Computed values

Compound; Space group; System; measured; Method; Remark; Result
Ir₃B₂; No. 74; -; -; r²SCAN; -; mean atomic volume 11.8 Å³ per atom
WMoS2Te2; R3m; -; -; r2SCAN+D3(BJ); -; calculated smallest direct gap 1.387 eV
Ru₄IrCo; No. 156; -; -; GGA-PBEsol; -; magnetic moment per atom 0.20 μB/atom
In₂VF₆; No. 12; non-spin-polarized; -; BLYP; doubtful: it includes the strain energy of another functional's geometry; energy relative to the ferromagnetically initialized configuration 358.3 meV per V atom
NaMnPO₅; No. 2; -; -; mBJ; -; magnetic moment per atom 0.00 μB/atom
CrSe; I-4m2; -; -; PBEsol+DMFT; -; "largest persistent d-electron local moment in the paramagnet 3.973 Bohr magnetons; largest instantaneous d-shell moment m_inst 4.095 Bohr magnetons"
AuSnSb; P3m1; -; -; r²SCAN; -; "D_calc 9.682 g/cm^3; mean NN distance 2.784 Å; cell length a 4.131 Å; cell parameter along the c axis 5.076 Å; shortest Au–X distance (X any atom) 2.775 Å"
AlRuNi₂C; No. 123; -; -; PET-OMat-S (machine-learned potential); -; "G_VRH 92.64 GPa; polycrystalline Young's modulus (Hill) 243.1 GPa; elastic stiffness constant C11 357.8 GPa; elastic stiffness constant C12 143.4 GPa; elastic stiffness constant C13 115.6 GPa; elastic stiffness constant C33 482.8 GPa"
Hf₅TaVC₃; No. 156; -; -; HSE; -; calculated band-gap energy 0.00 eV
MgCdZnHgSe₄; No. 25; -; -; GGA-PBEsol; -; Debye temperature from elastic constants 195.1 K
Ag₄Cl₂IBr; No. 40; -; -; PET-MAD-S 1.6 (machine-learned potential); -; "G_VRH 3.70 GPa; polycrystalline Young's modulus (Hill) 10.54 GPa; max. Γ phonon freq. (computed cell) 211.8 cm-1; Poisson's ratio (Voigt–Reuss–Hill average) 0.426; longitudinal wave speed c_L in a polycrystal 2.375 km/s; transverse acoustic velocity v_T in polycrystalline form 0.851 km/s"
Sr₂AuZn; No. 11; (001) biaxial strain, ε_∥ = +1.5%, ε_⊥ = 0; -; GGA-PBEsol; -; calculated band-gap energy 0.00 eV
ordered MoTe₁.₇₅Se₀.₂₅; No. 8; (100)-plane biaxial strain: -2.4%; -; DFT-LDA; -; directional harmonic mean hole mass ⟨1/m_h*⟩⁻¹ 0.865 m_e
ordered Hf₀.₅Ti₀.₅Se₂; No. 5; -; -; HSE06+D3(BJ); doubtful: it includes the strain energy of another functional's geometry; E − E(C2/m ordering) 0.604 meV per atom
LaYFe₂CGe₂; No. 8; uniaxially strained by -0.5% along [100]; -; r²SCAN; -; "longest La–neighbour distance in the first coordination sphere 2.726 Å; average Poisson strain 0.097 %"
MnBeZn2S4; I-42m; -; -; PET-OMat-S (machine-learned potential); -; "elastic stiffness constant C44 44.04 GPa; Poisson's ratio (Voigt–Reuss–Hill average) 0.298; longitudinal wave speed c_L in a polycrystal 5.692 km/s; transverse acoustic velocity v_T in polycrystalline form 3.052 km/s; Debye temperature from elastic constants 380.9 K"
ScCsTe₂O₈; No. 164; -; -; HSE06+BSE; -; "ground-state direct-exciton binding energy 2.162 eV; excitation energy of the lowest-lying bright excitonic state 2.641 eV; n at 589 nm including e–h interaction 1.815"
Sr₆TeS₄Se; No. 12; P = 1.5 GPa; -; HSE; -; calculated band-gap energy 2.89 eV
Ir₂Rh₄Al₃Cd₃; No. 47; lattice fixed to that of Ir₂Rh₄Al₃Ga₃; -; r²SCAN; -; electronic density of states near the Fermi level (within about 0.4 eV) 0.291 states/eV per atom
TiSnPtS₆; No. 156; (0001) biaxial strain, ε_∥ = +1.6%, ε_⊥ = 0; -; TASK; -; calculated band-gap energy 0.65 eV
Ga₃AlP₂As₂; No. 42; -; -; HSE; -; "cell length a 7.870 Å; cell length b 7.872 Å; cell parameter along the c axis 11.14 Å; D_calc 4.311 g/cm^3; mean NN distance 2.396 Å; minimum first-shell coordination distance d_min of P 2.380 Å"
Li₂GeSe₃; No. 9; -; -; r2SCAN+D3(BJ); doubtful: it includes the strain energy of another functional's geometry; E_form -0.90 eV/atom
delafossite CuInO₂; -; [11̄00]–[112̄0] shear strain: +1.5%; -; r2SCAN+D3(BJ)+SOC; doubtful; directional harmonic mean hole mass ⟨1/m_h*⟩⁻¹ 3.010 m_e
C₆H₈O₄; No. 1; (010)-plane biaxial strain: +3.6%; -; rVV10; -; "strain-induced change in total energy 1.916 meV per atom; ⟨σ_∥⟩ (tension positive) 1.001 GPa"
TiRuSi; No. 62; (001)-plane biaxial strain: -1.5%; -; r²SCAN; -; "cell length a 6.030 Å; cell length b 3.918 Å; cell parameter along the c axis 7.248 Å; D_calc 6.867 g/cm^3; mean NN distance 2.480 Å; minimum first-shell coordination distance d_min of Ru 2.378 Å"
Ni5Al6; Immm; -; -; MVS; -; calculated band-gap energy 0.00 eV
CTe₂; No. 64; -; -; HSE06+D3; -; "D_calc 3.955 g/cm^3; mean NN distance 1.899 Å; cell length a 7.365 Å; cell length b 6.453 Å; cell parameter along the c axis 9.443 Å; mean first-shell distance ⟨R⟩ for the Te site 1.899 Å"
stannite Cu₂CdSnS₄; No. 121; uniaxially strained by -1% along [100]; unstrained Cu2CdSnS4 (stannite, I-42m): band gap = 1.29 eV (direct); HSE; -; "calculated smallest direct gap 1.254 eV; strain-induced change in total energy 0.304 meV per atom; uniaxial stress σ (positive in tension) -0.428 GPa"
TiNbMo₂O₆; No. 146; lattice fixed to that of TiVMo₂O₆; -; r²SCAN; -; "electronic density of states near the Fermi level (within about 0.2 eV) 0.224 states/eV per atom; largest single-site spin moment (m_max) 1.719 Bohr magnetons"
Mg₂Cd₂ZnSe₅; No. 8; -; -; MACE-MPA-0 (machine-learned potential); -; "G_VRH 16.85 GPa; polycrystalline Young's modulus (Hill) 44.91 GPa; Poisson's ratio (Voigt–Reuss–Hill average) 0.333; longitudinal wave speed c_L in a polycrystal 3.899 km/s; transverse acoustic velocity v_T in polycrystalline form 1.953 km/s; Debye temperature from elastic constants 215.9 K"
U₄ReOsAl₆; No. 164; uniaxially strained by +3% along [0001]; -; GGA-PBEsol; -; "cell length a 5.171 Å; cell parameter along the c axis 9.251 Å; D_calc 11.55 g/cm^3; mean NN distance 2.753 Å; minimum first-shell coordination distance d_min of Os 2.742 Å; longest Os–neighbour distance in the first coordination sphere 3.011 Å"
Mo₃CAs; No. 63; (001) biaxial strain, ε_∥ = +1.5%, ε_⊥ = 0; -; r²SCAN; -; "mean NN distance 2.206 Å; minimum first-shell coordination distance d_min of Mo 2.062 Å; longest Mo–neighbour distance in the first coordination sphere 2.140 Å"